First-principles data

We ran ωB97M-V/C-PCM//B3LYP-D4 on the wet-etch step in which aqueous H2PO4⁻ breaks the Ga-O bond of the Ga2O3 cluster model Ga(OH)2(H2O)-OGa(OH)2(H2O) (3 further explicit waters, etchant at 1 mol/L, a path on which the metal first binds the new group) (remark: this method missed its lab check; the metal has fewer neighbors than in many solids, so may react far more easily than its film; the metal may hold too few waters; ωB97M-V's barriers on metals are below measured ones; forms with a further bridge, which can be much lower, were left out) and found that its Gibbs energy barrier at 25 °C (largest rise from the reactants or any minimum reached first) is 22.8 kJ/mol and its log10 of the Eyring rate per bond in s⁻¹ (25 °C, 1 mol/L of etchant) is 8.8.

When Si2H6 on the Mo/Si-terminated (110) surface of tetragonal MoSi2 is calculated with rev-vdW-DF2 (remark: an adsorbate has partly split), the zero-point energy change on adsorption is -0.01 eV, the net Bader charge on the adsorbate is -0.47 e, the work function change on adsorption (one adsorbate per 1.25 nm²) is 0.10 eV and the highest harmonic wavenumber of the adsorbate is 2119 cm-1.

When the reaction La(NMe2)2* + F* + HNMe2(g) → La(NMe2)3* + HF(g) at a top La atom (originally bonded to 9 F) on LaF3(0001) surface (1.33 nm² cell) is calculated with HSE06-D3(BJ)//r2SCAN+rVV10 (remark: not checked against measurements; a state may be metastable), the reaction energy of the ligand's uptake is 2.06 eV.

When single In atom on free-standing monolayer 1H-WSe2 with a V_WSe3 vacancy complex (one W and three neighbouring Se, cut from the upper face) is calculated with rev-vdW-DF2 on r2SCAN+rVV10 geometries (remark: not checked against measurements; leaving the opening costs more), the barrier to pass through the sheet from where it lands (from above) is 0.59 eV, the barrier to pass through the sheet from where it lands (from below) is 0.54 eV and the barrier to pass through the sheet from its deepest site is 0.52 eV.

When C15 CuBe2 (r2SCAN structure) is calculated with PBEsol, the product ρλ of resistivity and mean free path (constant mean free path) is 13.3 ×10⁻¹⁶ Ω m².

We ran PBEsol on randomly placed Ti atoms on Si sites in TiSi2 in Cmcm (6.1 per 100 lattice sites, or 9% of the Si sites) and found that its root-mean-square displacement of the atoms from their lattice sites is 0.15 Å and its largest principal strain against the perfect crystal at equal volume (in any cell, uncertain by up to 2 points) is 2.7 %.

When the S adatom on the (111) surface of cubic metallic silver in Fm-3m (unreconstructed, with the B step (close-packed, with a triangular microfacet), on the vicinal (332) surface with terraces 13.2 Å wide, one S per 8.6 Å of step) is calculated with RPBE on rescaled PBEsol geometries (remark: not checked against measurements), the binding energy to the step (from its best terrace site to its best step site, positive if it gathers at steps) is 0.12 eV, the change in the step energy per length (on moving the S from the terrace to the step) is -14 meV/Å, the log10 of the ratio of its best step site's occupancy to its best terrace site's (dilute Boltzmann estimate at 25 °C) is 2.1, the log10 of the ratio of its best step site's occupancy to its best terrace site's (dilute Boltzmann estimate at 200 °C) is 1.3 and the log10 of the ratio of its best step site's occupancy to its best terrace site's (dilute Boltzmann estimate at 400 °C) is 0.9.

We ran r2SCAN+rVV10 on a C atom (in C2H5O; bonded to 3 H and C) of reacted MeCHO (turned into C2H5O (with H from the slab, on Si)) on Si(100)-(2×1), with one H on each dimer atom (coverage 0.85 per nm²) (remark: other products may be lower) and found that its bond length C-H is 1.09 Å, its bond length C-C is 1.51 Å and its height above the adsorbate-free surface's top heavy atom is 3.3 Å.

We ran HSE06 on H_O in the W(110)/a-Al2O3/W(110) stack with 6.2 excess O per nm² (1.5 Å from the electrode's outer plane at interface 1, at a site bonded to 1 Al + 3 W, 8.8×10¹³ per cm²) (remark: one site in one model; the defect moves or rebonds away from this site; unstable Bader basins) and found that its number of Bader electrons that the electrode gains from the defect is 0.63 and its Bader charge of the H atom is -0.60 e.

We ran PBEsol on HSE06 geometries on the model's 18 Ga atoms bonded to four As in the In0.5Ga0.5As in a stack of Al2O3 on (110) In0.5Ga0.5As (remark: atoms' shifts narrowly missed their lab check; one small model of the interface; the alloy is an ordered stand-in) and found that its mean initial-state Ga 2p binding-energy shift (relative to the mean line inside the In0.5Ga0.5As) is 0.00 eV, its lowest initial-state Ga 2p binding-energy shift (relative to the mean line inside the In0.5Ga0.5As) is -0.07 eV and its highest initial-state Ga 2p binding-energy shift (relative to the mean line inside the In0.5Ga0.5As) is 0.06 eV.

When AlH(CH3)2F* → AlH(CH3)F* + CH3* on Al-terminated Al3Ta(110) is calculated with harmonic transition-state theory on rev-vdW-DF2 (remark: this method missed its lab check on barriers), the log10 of the forward rate constant in s⁻¹ (200 °C) is 2.7, the log10 of the forward rate constant in s⁻¹ (300 °C) is 4.2, the log10 of the forward rate constant in s⁻¹ (400 °C) is 5.3 and the log10 of the backward rate constant in s⁻¹ (300 °C, per site at unit coverages) is 3.2.

We ran r2SCAN ΔSCF on an O atom (bonded to 2 Zr at 2.02 to 2.04 Å and 1 W at 2.17 Å; 2.7 Å from the defect's centre; 2.1 Å into the orthorhombic Hf0.5Zr0.5O2 from the electrode's outer plane that the polarization points towards) at Cl on O's site (1.5 Å into the orthorhombic Hf0.5Zr0.5O2 from the electrode's outer plane that the polarization points towards) in a stack of metal–insulator–metal stack of o-Hf0.5Zr0.5O2 and two W(001) contacts, enriched in oxygen by 6.0 atoms per nm² (remark: atoms' shifts narrowly missed their lab check; one small model of the interface; the stack has a lower, rebuilt form; includes a wider rearrangement of the stack) and found that its core-level O 1s binding-energy shift (relative to the same atom without the defect) is 0.41 eV.